When the reaction Ge(GeH3)(OH)2-GeH3 + HF2⁻ (Ge-Ge cleavage, aqueous, Ge cluster model) (+1 explicit H2O, [etchant] = 1 M, associative route) is calculated with ωB97M-V/SMD//B3LYP-D4 (remark: this method missed its lab check; with so few waters the separated reactants lie too high, so the etchant seems too reactive), the product-complex free energy at 25 °C, referenced to the free reactants is -15.0 kJ/mol.

We ran rev-vdW-DF2//r²SCAN+rVV10 on SiHMe3 adsorbed on bare hexagonal La2O3(0001) (molecular adsorption, coverage 0.83 nm⁻²) (remark: not checked against measurements; at best metastable, as a reacted form is lower in r2SCAN+rVV10) and found that its binding energy to the surface (negative if bound) is -0.39 eV.

When the elementary step Al(CH3)3I* + * → Al(CH3)2I* + CH3* on Mo(111) is calculated with harmonic transition-state theory on RPBE//rev-vdW-DF2 (remark: only an estimate, as no saddle converged; further bonds break past the saddle), the decadic logarithm of the forward rate coefficient in s⁻¹ at 200 °C is 10.9, the decadic logarithm of the forward rate coefficient in s⁻¹ at 300 °C is 11.1, the decadic logarithm of the forward rate coefficient in s⁻¹ at 400 °C is 11.3 and the log₁₀(k_−1/s⁻¹), reverse step, per site with θ = 1 for each reacting adsorbate, T = 300 °C is -1.3.

We ran r²SCAN+rVV10 on the reaction In* + 3 F* + 3 iPrOH(g) → In vacancy + In(OiPr)3(g) + 3 HF(g) at a top In atom (originally bonded to 6 F) on InF3(01-12) (1.17 nm² cell) (remark: this method missed its lab check on which materials etch) and found that its ΔE_rxn per atom removed (overall reaction) is 5.85 eV.

We ran DD-RSH-CAM on Be replacing In (BeIn) in ordered In0.75Al0.25As (P-43m) (alloy with ordered site occupancies) (remark: this method missed its lab check) and found that its maximum stable charge state is 0.00 e and its minimum stable charge q_min is -1 e.

We ran G0W0@ωB97X-D3(BJ)//ωB97X-D3(BJ) on gaseous VCl3(NHMe) (name: trichloro(methylamido)vanadium) (remark: not checked against measurements) and found that its binding energy of the occupied level numbered 19 from the HOMO, degenerate sets counted once is 28.1 eV.

When the reaction AlCl* → Al* + Cl* on Al/Cu-terminated θ-CuAl2(101) is calculated with r²SCAN+rVV10//rev-vdW-DF2 (remark: this method puts whole depositions too far uphill), the reaction energy at infinite separation of the adsorbed species is -0.15 eV.

We ran r²SCAN on rescaled PBEsol geometries on an isolated 1.13 nm thick (111) slab of Pt (Fm-3m) (thickness: 5 atomic layers, top-side adsorbate: ordered O at 7.5 atoms/nm², temperature: 300 K, transport direction: [10-1]) (remark: not checked against measurements) and found that its ballistic conductance per width G/W at -0.2 eV relative to the Fermi level is 18.7 G₀/nm, its ballistic conductance per width G/W at -0.1 eV relative to the Fermi level is 17.9 G₀/nm, its ballistic conductance per width G/W at +0.1 eV relative to the Fermi level is 14.6 G₀/nm and its ballistic conductance per width G/W at +0.2 eV relative to the Fermi level is 13.7 G₀/nm.

We ran r2SCAN on an O atom (bonded to 3 In; to 3 In and 1 Ga without the defect; 2.96 Å from the defect) at an O vacancy holding one H (charge -1; as H on metal; the missing O was bonded to 4 In; nearest metals In at 2.0 Å, In at 2.1 Å, In at 2.3 Å, In at 2.4 Å and In at 3.8 Å) in amorphous oxide of In and Ga in the atomic ratio 1:1 (remark: such values missed their lab check; a learned potential made the glass; it may ionize in a larger cell; metals trap two of the electrons, and in HSE06 such forms are almost never as stable as charge +1) and found that its ¹⁷O C_Q is 1.98 MHz and its EFG tensor asymmetry is 0.63.

When the process *cyclo-C5H5 → *CHCHCHCHCH on the Cu(111) facet is calculated with harmonic transition-state theory on RPBE//rev-vdW-DF2, the decadic logarithm of the forward rate coefficient in s⁻¹ at 200 °C is -9.0, the decadic logarithm of the forward rate coefficient in s⁻¹ at 300 °C is -5.3, the decadic logarithm of the forward rate coefficient in s⁻¹ at 400 °C is -2.7 and the log10 k_r (s⁻¹) for the reverse reaction at 300 °C is 8.9.

We ran ωB97M-V/SMD//B3LYP-D4 on neutral Si–N hydrolysis of Si(NH2)2(OH)-NHSiH3 (Si3N4 cluster model) in water (2 additional explicit water molecules, pure water, associative mechanism) (remark: this method missed its lab check; the change with temperature is unreliable; ωB97M-V's Si-N barriers are far below those from measured etch rates) and found that its Gibbs free energy of activation ΔG‡ at 80 °C for the greatest climb from the reactants or any previously reached minimum is 74.7 kJ/mol, its log10 of the Eyring rate constant per bond (s⁻¹) in pure water at 80 °C is 1.8, its Gibbs free energy of activation ΔG‡ at 160 °C for the greatest climb from the reactants or any previously reached minimum is 89.6 kJ/mol and its log10 of the Eyring rate constant per bond (s⁻¹) in pure water at 160 °C is 2.1.

We ran TASK on In on Hf's site near the interface of amorphous HfO2 on amorphous InGa3Zn2O8 (1.8 Å into the amorphous HfO2 from interface 1, at a site bonded to 6 O) (remark: one site in one model; involves a charge at which the stack's own anions bond to each other; the same calculation in HSE06 missed its lab check) and found that its (+1/-1) charge transition level above the a-InGa3Zn2O8 VBM is 0.67 eV.

When a complex of Y replacing Al and Hf replacing Al (YAl–HfAl) in wurtzite AlN (charge 0, spin 1/2, about C1 symmetry, nucleus: Y with 5 N at 2.16 to 2.99 Å, part of the defect, 3.1 Å from the atom with the most spin) is calculated with HSE06 (remark: hardly checked against measurements for such a metal; the isotropic part lacks core polarization), the ⁸⁹Y HFC principal value (smallest in magnitude) is -12.6 MHz, the ⁸⁹Y principal hyperfine coupling constant (intermediate in magnitude) is -15.4 MHz and the largest-magnitude principal value of the ⁸⁹Y hyperfine tensor is -47.0 MHz.

We ran HSE06 on a complex of Si replacing Zr and Cl replacing O (SiZr–ClO) in monoclinic ZrO2 (P2_1/c) (charge 0, spin 1/2, on the O site with 3 Zr at a mean 2.09 Å, about C1 symmetry, nucleus: Zr with 6 O at 2.11 to 2.30 Å and 1 Cl at 2.54 Å, with the most spin) (remark: not checked against measurements; this charge is never the stable one) and found that its ⁹¹Zr quadrupole coupling constant C_Q is -24.4 MHz and its asymmetry parameter of the electric-field-gradient (EFG) tensor is 0.29.

When the reaction Hf-O + HBr → Hf-Br + H-O of one molecule with one Hf-O bond in HfSiO4 glass (single site chosen for low TS energy, bond length: 1.99 Å, attacked Hf coordination: 5 O, leaving O coordination: 1 Si + 1 Hf, bond angle at that O: 109°) is calculated with r²SCAN on r²SCAN+rVV10 geometries (remark: barely checked against measurements; a learned potential made the glass; probably about 0.2 eV too low, to judge by coupled cluster on molecules; the search is unsure in glasses with a metal; the attacked bond doesn't fully break), the relative TS energy ΔE_TS (w.r.t. the gas-phase reactant and guest-free glass) is 0.16 eV and the activation energy relative to the molecule's lowest-energy state next to the bond is 0.29 eV.

When an O atom (bonded to 2 In and 1 Ga; 3.23 Å from the defect) at interstitial H (charge +1; as a hydroxyl; nearest metals In at 2.5 Å, In at 2.5 Å, In at 2.8 Å, In at 3.0 Å and In at 3.1 Å) in amorphous oxide of In and Ga in the atomic ratio 2:1 is calculated with r2SCAN (remark: not checked against measurements; a learned potential made the glass; without the cell's charged background, about 0.2 eV higher per unit of positive charge; with the core hole its sign may differ), the initial-state oxygen 1s core-electron binding energy minus its mean value in the film without defects is 0.39 eV and the initial-state contribution to the O 1s binding energy shift, referenced to the same atom with no defect present is 0.04 eV.

When a bilayer of WSiGeN4 (N-Si-N-W-N-Ge-N from the bottom) on WSi2N4 in AbBcBbA AbBcBbA stacking (sites labeled bottom to top, uppercase for anions and lowercase for cations, strained to the same lattice parameter) is calculated with HSE06-D3(BJ) on r²SCAN+rVV10 geometries (remark: not checked against measurements), the ΔV (top vacuum − bottom vacuum) is -560.1 mV.

We ran LAK on r²SCAN geometries on an O atom (neighbours Zn at 1.99 Å (which has 3 O), Zn at 2.06 Å (4 O), In at 2.12 Å (5 O), In at 2.19 Å (6 O); 2.0 Å from the defect) at an O vacancy (charge 0; the missing O was bonded to 3 In and 1 Zn; nearest metals In at 1.8 Å, In at 2.0 Å, Zn at 2.5 Å, In at 2.7 Å and In at 3.5 Å) in amorphous oxide of In and Zn in the atomic ratio 1:3 (remark: such values missed their lab check; a learned potential made the glass; it may ionize in a larger cell) and found that its ¹⁷O C_Q is -2.99 MHz and its EFG tensor asymmetry is 0.62.

When the gas-phase ligand exchange Sn(CH3)4 + BH3 → SnH(CH3)3 + BH2CH3 is calculated with r²SCAN-D4//ωB97X-D3(BJ) (remark: not checked against measurements), the ΔH_rxn at 298 K is -35.6 kJ/mol.

When a complex of Si replacing Hf and Si replacing Hf (SiHf–SiHf) in m-HfO2 (charge +1, spin 1/2, about C1 symmetry, nucleus: Si with 5 O at 1.70 to 1.89 Å, part of the defect, 1.75 Å from the atom with the most spin) is calculated with DD-PBE0 on HSE06 geometries (remark: the isotropic part lacks core polarization), the isotropic hyperfine constant a(²⁹Si) is 17.7 MHz and the ²⁹Si anisotropic hyperfine parameter b (with A∥ = a + 2b) is -0.63 MHz.

We ran LDA on ZrO2:In (Pca2₁, 6.25% cation-site substitution, 1.56% of O sites vacant for charge balance) (biaxially strained (0%) (111) film, single Zr30In2O63 SQS, coherent polarization reversal through the tetragonal structure) (remark: the same calculation in r2SCAN+rVV10 missed its lab check; real films switch at far lower fields) and found that its intrinsic E_c from the steepest slope of the path (forward) is 7.7 MV/cm and its intrinsic switching field from the maximum slope of the energy path, backward is 8.1 MV/cm.

We ran LAK on r²SCAN geometries on an O atom (bonded to 1 In and 2 Ga; 3.70 Å from the defect) at interstitial H (charge +1; as a hydroxyl; nearest metals In at 2.7 Å, In at 2.8 Å, In at 3.0 Å, Ga at 3.2 Å and Ga at 3.3 Å) in amorphous InGaZnO4 with a low mass density of 5.53 g cm⁻³ (remark: such values missed their lab check; a learned potential made the glass; includes a lasting rearrangement of the glass) and found that its ¹⁷O C_Q is 4.83 MHz.

When the aqueous oxidation of the Ge-Se bond of GeH2(OH)-SeGeH3 (a cluster model of GeSe) by H2O2 (3 further explicit waters, etchant at 1 mol/L, multistep oxidation) is calculated with ωB97M-V/SMD//B3LYP-D4 (remark: this method missed its lab check; B3LYP-D4 and ωB97M-V disagree, so the saddle may be misplaced; probably too high, as this functional overestimates saddles with a long O-O bond), the Gibbs free energy of activation ΔG‡ at 25 °C for the greatest climb from the reactants or any previously reached minimum is 143.0 kJ/mol, the log10 of the per-bond transition state theory rate in s⁻¹ at 25 °C in 1 M etchant is -12.3 and the base-10 logarithm of the second-order rate constant per bond in L/(mol·s) from the Eyring equation at 25 °C and infinite dilution is -12.3.

We ran TASK on r²SCAN geometries on 4H-SiC:V (P63mc, [V] = 1.3×10²¹ cm⁻³, 2.78% of C sites) (ordered neutral dopant array, h-type site with 4 silicon neighbours, undoped r2SCAN cell, mirror (m) site symmetry, no spin-orbit coupling) (remark: not checked against measurements; another form is close in energy, and other methods may prefer it; other states lie between the host-like edges) and found that its calculated E_g(doped) − E_g(undoped), taken between host-like band edges is 0.048 eV.

We ran DD-RSH-CAM on interstitial Ag (Ag(i)) in Pb2ZrTiO6 (R3m) (remark: a lower state may be missing; less sure for a partly filled d or f shell; this method missed its lab check) and found that its (2+/3+) thermodynamic transition level above the valence band edge is 0.87 eV, its (2+/3+) thermodynamic transition level below the conduction band edge is 3.54 eV, its (+/2+) thermodynamic transition level above the valence band edge is 1.27 eV, its (+/2+) thermodynamic transition level below the conduction band edge is 3.15 eV, its (-/+) thermodynamic transition level above the valence band edge is 3.24 eV and its (-/+) thermodynamic transition level below the conduction band edge is 1.17 eV.

When an O vacancy near the interface of SiO2 deposited on the polar faces of Al0.25Ga0.75N (5.9 Å into the amorphous SiO2 from interface 1, the metal face, (0001), of Al0.25Ga0.75N against SiO2, total charge 0, reaction: among the atoms of Si-Si + H2, a step that breaks H-H and forms Si-H and Si-H) is calculated with r²SCAN+rVV10 (remark: one path at one site in one model; a more direct path may be much lower; may include a change elsewhere in the stack; not checked against measurements), the activation energy of the reverse reaction is 4.38 eV.

We ran r²SCAN+rVV10 on the band of the bend of NH bonded to Ru and Si (mixed with the bend of CH bonded to two C and Ru; the higher in wavenumber of 2 such; one mode per cell) at the reacting site after the step N-H* + RuCp2 → N-Ru(C5H5)* + CpH on (0001)-oriented β-Si3N4 with 6.0 NH2 and 6.0 NH surface species per nm² (cell covering 1.5 square nanometres) (remark: the product may have lower forms) and found that its relative weight of the specified vibration in the band is 56 %.

We ran r2SCAN on Ru replacing C (RuC) in Si2CN4 (Aea2) (remark: the spin is unsure) and found that its no. of unpaired electrons for defect charge +2 is 0.0, its no. of unpaired electrons for defect charge +1 is 1, its no. of unpaired electrons for defect charge -1 is 1, its no. of unpaired electrons for defect charge -3 is 1, its no. of unpaired electrons for defect charge -4 is 0.0 and its m_loc(Ru), q = +1, PAW-sphere projection is 0.61 μ_B.

We ran HSE06 on interstitial Rh (Rh(i)) in wurtzite GaN (P6_3mc) (charge 0, spin 1/2, about C1 symmetry, nucleus: Rh with 3 N at 1.92 to 2.29 Å and 5 Ga at 2.21 to 2.62 Å, part of the defect and with the most spin) and found that its local spin population from Voronoi analysis is 0.604 electrons, its site-projected net spin of s character (PAW sphere) is 0.003 electrons, its integrated p spin density inside the atomic PAW sphere is 0.006 electrons, its d-projected spin magnetization within the atom's PAW sphere is 0.580 electrons and its f component of the site's PAW-sphere spin magnetisation is 0.001 electrons.

We ran transition-state theory with Eckart tunneling on ωB97M-V//ωB97X-D3(BJ) on the ligand redistribution TaH2I3(g) + AlH3(g) → TaH3I2(g) + AlH2I(g) (remark: not checked against measurements; in ωB97M-V at 300 °C it's limited by collisions, so only an upper bound; overstated, as the saddle lies below the reactants; the pair may be trapped as a complex) and found that its log10(k_∞/k_coll) at 100 °C is 0.0, its log10(k_∞/k_coll) at 200 °C is 0.0, its log10(k_∞/k_coll) at 300 °C is 0.0 and its log10(k_∞/k_coll) at 400 °C is 0.0.

We ran r²SCAN+rVV10 on CF4 adsorption on fluorinated bixbyite Y2O3(111), bridging F coverage 3.1 nm⁻² (molecular adsorption, coverage 0.52 nm⁻²) and found that its net Bader charge of the adsorbate is -0.02 e and its vacuum energy level shift on adsorption is -0.15 eV.

When Se on O's site in bixbyite In2O3 (Ia-3) (charge +1, spin 1/2, about C1 symmetry, nucleus: O with 4 In at 2.17 to 2.26 Å, 3.31 Å from the atom with the most spin) is calculated with r²SCAN on HSE06 geometries (remark: this charge is never the stable one), the nuclear quadrupole coupling constant of ¹⁷O is 2.20 MHz and the local spin population from Voronoi analysis is 0.040 electrons.